LiZn2InO4 (I-42m) by DFT (r2SCAN) => frequency of the lowest Γ-point optical mode (negative values denote imaginary frequencies) 124.0 cm^-1, mean clamped-ion dielectric constant 4.097, orientationally averaged refractive index in the long-wavelength limit 2.024
La2PtZnSi2 (P-6m2) by PET-OMAD-S (machine-learned potential) => frequency of the lowest Γ-point optical mode (negative values denote imaginary frequencies) -38.39 cm^-1
In2PtAg (P4/mmm) by hybrid DFT (HSE06) => frequency of the lowest Γ-point optical mode (negative values denote imaginary frequencies) 59.69 cm^-1
ordered HfS0.5Se1.5 (Pm) by rVV10 => frequency of the lowest Γ-point optical mode (negative values denote imaginary frequencies) 53.14 cm^-1
Mg4TaNbN6 (C2) by DFT (PBEsol) => frequency of the lowest Γ-point optical mode (negative values denote imaginary frequencies) 26.07 cm^-1, mean clamped-ion dielectric constant 8.890, orientationally averaged refractive index in the long-wavelength limit 2.982
ThSiSe (I4/mmm), +3% shear strain between [110] and [001] by DFT (r2SCAN) => frequency of the lowest Γ-point optical mode (negative values denote imaginary frequencies) -199.8 cm^-1
Zn2N (Pnnm), on the lattice of Co2N by HSEsol => frequency of the lowest Γ-point optical mode (negative values denote imaginary frequencies) -68.16 cm^-1
WSSe (R3m), +0.5% biaxial strain in the (0001) plane by r2SCAN+D3(BJ) => frequency of the lowest Γ-point optical mode (negative values denote imaginary frequencies) 204.8 cm^-1
BaAu2SiTe3Se (P1) by DFT (r2SCAN) => frequency of the lowest Γ-point optical mode (negative values denote imaginary frequencies) 19.54 cm^-1
ordered Si0.125Ge0.875 (P-4m2), -2% uniaxial strain along [110] by hybrid DFT (HSE06) => frequency of the lowest Γ-point optical mode (negative values denote imaginary frequencies) 74.63 cm^-1
B4PAsSb2 (R3m), -0.5% uniaxial strain along [11-20] by DFT (PBEsol) => frequency of the lowest Γ-point optical mode (negative values denote imaginary frequencies) 78.64 cm^-1
NbIr (P4/mmm), +1.6% biaxial strain in the (110) plane, other dimensions held by PET-OMAD-S (machine-learned potential) => frequency of the lowest Γ-point optical mode (negative values denote imaginary frequencies) 135.2 cm^-1
LuOsSi3 (I4mm) by HSEsol+SOC => frequency of the lowest Γ-point optical mode (negative values denote imaginary frequencies) 98.17 cm^-1
TiNiCuAl (F-43m), -1% biaxial strain in the (001) plane by HSE12s => frequency of the lowest Γ-point optical mode (negative values denote imaginary frequencies) 134.0 cm^-1
ScInSb2S6 (R3m), +3% biaxial strain in the (0001) plane by rVV10 => frequency of the lowest Γ-point optical mode (negative values denote imaginary frequencies) -45.66 cm^-1
TiCoPtCu (F-43m) by EAM (force field) => frequency of the lowest Γ-point optical mode (negative values denote imaginary frequencies) 145.8 cm^-1